DFT results

Nb2RuPt (P4/mmm), (110) surface, 8.1 Å film by DFT-r2SCAN -> work function φ 4.5 eV
fcc La (Fm-3m), (311) surface, 10.8 Å film by RPBE -> work function φ 2.8 eV [expt.: La (α, hexagonal, P63/mmc): work function 3.5 eV]
NiAs-type PbPt(10-10), 14.9 Å film by DFT-PBEsol -> work function φ 4.1 eV
Sn2TiS4Se2 (C2/m), two-dimensional structure, 1 layer by PBE+D3(BJ) -> work function φ 5.7 eV
Nb2CN(10-10) (P-3m1), 10.4 Å film by DFT (LDA) -> work function φ 3.8 eV
rock salt CdO(110), 10.1 Å film by DFT-PBE -> work function φ 4.9 eV
ZnCdPt2(110) (P4/mmm), 8.2 Å film by DFT-r2SCAN -> work function φ 4.6 eV
NiCoGeSi(100) (P2_1), 13.7 Å film by DFT (LDA) -> work function φ 4.7 eV
CoLiAs(100) (P4/nmm), 3.8 Å film by DFT-PBE -> work function φ 4.2 eV
ζ-Nb4C3(11-20), 7.8 Å film by DFT-PBE -> work function φ 3.6 eV
CuSn, slab model of the (10-10) surface, about 7 Å thick, with Al for the outermost Sn by DFT-PBEsol -> work function φ 4.3 eV
NiTiSi2(100) (Pmn2_1), 5.7 Å film by DFT-PBEsol -> work function φ 4.5 eV
hcp Zn(0001) (P6_3/mmc), 12.0 Å film by DFT-PBE -> work function φ 4.1 eV [expt.: work function 4.26 eV ((0001) face, photoelectric)]
Ge3H, two-dimensional structure, with Br for the outermost H by DFT-PBE -> work function φ 5.4 eV
TiHf2CN2(010) (Imm2), 9.0 Å film by DFT-r2SCAN -> work function φ 2.7 eV
Sn2VS6 (C2/m), two-dimensional structure, 1 layer by PBE+D3(BJ) -> work function φ 6.0 eV
α-Pd3Nb(100), 3.9 Å film by DFT-PBE -> work function φ 4.7 eV
Sn3S5Se, I substitutional on S (site 1 of 2) in a sheet, 20% I by DFT-PBEsol (remark: doubtful) -> work function φ 4.7 eV
LaSbTe(100) (P4/nmm), 6.5 Å film by DFT-PBE -> work function φ 4.3 eV
PdPtTe4(001) (P2_1/c), 13.3 Å film by DFT-HSE06 (remark: doubtful) -> work function φ 4.6 eV
CdLaCsN2(100) (Cmc2_1), 5.6 Å film by DFT-PBEsol -> work function φ 2.2 eV
Au2Sc(001) (I4/mmm), 8.8 Å film by WC -> work function φ 4.5 eV
VO2, (100) film, about 11 Å thick, with Se for the outermost O by vdW-DF-cx -> work function φ 5.2 eV
L12 Fe3Ga (Pm-3m), (111) surface, 6.2 Å film by r²SCAN+rVV10 -> work function φ 4.9 eV